Compound  Space group  Case  Method  Remark  Result
Y2NiZnO6  R-3  -  HISS  -  calculated min. direct gap 3.654 eV; directionally averaged hole effective mass (harmonic mean) 1.210 m_e
SnTaO3  C2  (100) surface, 10.3 Å film  DFT-r2SCAN  -  CBM depth below vacuum 4.76 eV
Zn<sub>2</sub>Ag<sub>8</sub>Sc  C2/m, No. 12  (110) surface plane, 4.0 Å film  DFT-r2SCAN  -  average nearest-neighbor distance 2.683 angstrom; geometric slab thickness excluding atomic radii 2.722 angstrom; closest atom–atom distance 2.601 angstrom
Pb<sub>3</sub>SrTe<sub>4</sub>  Cmmm, No. 65  neutral V<sub>Sr</sub> center, 32-atom cell, from the pure elements  r2SCAN+rVV10  doubtful: it includes the strain energy of another functional's geometry  E<sub>f</sub> 5.80 eV
pyrite PtN<sub>2</sub>  -  -  MS-PBEl  -  calculated largest gap near E<sub>F</sub> 1.693 eV; calculated E<sub>LUMO</sub> − E<sub>HOMO</sub> 1.693 eV
AlNiTa<sub>4</sub>  P4/mcc, No. 124  Ga<sub>Al</sub> center, 1 in 4  DFT-r2SCAN  -  ΔE<sub>sub</sub> -0.37 eV
Y2ScZn  P4mm  neutral Zn interstitial, 32-atom cell, from the pure elements  DFT-PBEsol  -  E<sub>f</sub> 0.73 eV
Al<sub>3</sub>InAs<sub>4</sub>  P3m1, No. 156  (11-20) surface plane, 4.1 Å film  DFT-r2SCAN  -  CBM depth below vacuum 3.59 eV
Sr<sub>2</sub>BaS<sub>3</sub>  P-3m1, No. 164  neutral V<sub>Sr</sub> center, 24-atom cell, from the pure elements  PET-OMat-S (machine-learned potential)  -  E<sub>f</sub> 7.13 eV
Au<sub>2</sub>Pd<sub>5</sub>V  I4/mmm, No. 139  -  HSE12s  doubtful: a missing or small moment may come from starting with too little spin, or none  density of states within about 0.4 eV of the Fermi energy 0.441 states/eV per atom
Sr<sub>2</sub>Zn<sub>2</sub>GeSn  P-6m2, No. 187  (11-20) surface plane, 4.5 Å film  DFT-PBEsol  -  surface energy σ 0.85 J/m²
InZn<sub>2</sub>Hf<sub>3</sub>  P4/mmm, No. 123  (101) surface plane, 11.7 Å film  DFT-r2SCAN  -  density of states within about 0.2 eV of the Fermi energy 0.993 states/eV per atom